Calculated properties

crystal  space group  method  result  lab value
Be2GeO4  Pnma  r²SCAN  density 3.92 g/cm³; cohesive energy 5.64 eV/atom  Be2GeO4 (R-3): density = 3.868 g/cm³
β-LiGaO2  -  r2SCAN+U  density 4.21 g/cm³  density = 4.19 g/cm³ (orthorhombic, class 2mm)
NbMoO4  I4_1md  r2SCAN+U  density 5.82 g/cm³; energy above competing phases -43 meV/atom  -
molybdenite (MoS2)  P6_3/mmc  r2SCAN+rVV10  density 4.90 g/cm³; energy above competing phases -258 meV/atom; cohesive energy 5.04 eV/atom  density = 4.999 g/cm³ (molybdenite), cohesive energy = 5.13 eV per atom (heats of formation)
ZrPtSn  F-43m  r²SCAN  density 10.37 g/cm³; energy above competing phases -267 meV/atom; cohesive energy 6.03 eV/atom  -
CsBaSr2  Fm-3m  r2SCAN+rVV10  density 2.75 g/cm³; energy above competing phases 188 meV/atom; cohesive energy 1.55 eV/atom; states at Fermi level 1.16 per eV per atom  -
Sc2TeSe2  Immm  r2SCAN+rVV10  density 4.70 g/cm³; energy above competing phases 33 meV/atom; cohesive energy 5.03 eV/atom  -
BiSbS3  C2/m  r2SCAN+D4  density 5.40 g/cm³  -
Ca2MgPd6  Fm-3m  r²SCAN  density 7.40 g/cm³; energy above competing phases 176 meV/atom; cohesive energy 3.88 eV/atom; states at Fermi level 0.28 per eV per atom  -
Sr11Bi4Sb6  I4/mmm  r2SCAN+rVV10  density 5.76 g/cm³; energy above competing phases 35 meV/atom; cohesive energy 3.42 eV/atom; states at Fermi level 0.22 per eV per atom  -
ordered YGa0.5Al2.5  I4/mmm  r²SCAN  density 4.17 g/cm³; cohesive energy 4.08 eV/atom; states at Fermi level 0.273 per eV per atom  -
Sc3Zr5Ti  P-62m  PBEsol  density 5.47 g/cm³; energy above competing phases 23 meV/atom; states at Fermi level 1.18 per eV per atom  -
Ba3Nb6Si4O26  P-62m  r²SCAN  density 4.55 g/cm³; energy above competing phases -14 meV/atom; cohesive energy 6.62 eV/atom  -
NiMn3N4  I4/mmm  r²SCAN  density 6.47 g/cm³; cohesive energy 4.56 eV/atom; states at Fermi level 0.215 per eV per atom  -
As2S3  R3c  r2SCAN+rVV10  density 3.17 g/cm³; energy above competing phases 23 meV/atom; cohesive energy 3.22 eV/atom  As2S3 (phase not stated): density = 3.4 g/cm³ (298 K), cohesive energy = 3.32 eV per atom (heats of formation)
NiPt6I14  Cmce  r²SCAN  density 6.45 g/cm³; energy above competing phases 58 meV/atom; cohesive energy 2.85 eV/atom; states at Fermi level 0.00 per eV per atom  -
Gd2RhIrB4  P2_1/m  r2SCAN+rVV10  density 10.72 g/cm³; energy above competing phases -10 meV/atom; cohesive energy 6.65 eV/atom; states at Fermi level 0.11 per eV per atom  -
HfTa11C6  P31m  r²SCAN  density 14.79 g/cm³; energy above competing phases 8 meV/atom; cohesive energy 8.45 eV/atom; states at Fermi level 0.16 per eV per atom  -
Ti2GaC MAX phase  -  r²SCAN  density 5.41 g/cm³; energy above competing phases -18 meV/atom; cohesive energy 5.80 eV/atom; states at Fermi level 0.31 per eV per atom  -
Fe2Ga3N5  I-4m2  r²SCAN  density 5.76 g/cm³; energy above competing phases 30 meV/atom; cohesive energy 4.60 eV/atom  -
Ir3GeTe  P4/nmm  r2SCAN+rVV10  density 13.55 g/cm³; energy above competing phases 249 meV/atom; cohesive energy 5.84 eV/atom; states at Fermi level 0.68 per eV per atom  -
Ca2OBr2  P2_1/c  r²SCAN  density 3.44 g/cm³; energy above competing phases 22 meV/atom; cohesive energy 4.59 eV/atom  -
Zr2NbB6  P6/mmm  r²SCAN  density 6.33 g/cm³; energy above competing phases 7 meV/atom; cohesive energy 7.04 eV/atom; states at Fermi level 0.22 per eV per atom  -
Y2GaP  Cmcm  r²SCAN  density 4.90 g/cm³; energy above competing phases 12 meV/atom; cohesive energy 4.92 eV/atom; states at Fermi level 0.41 per eV per atom  -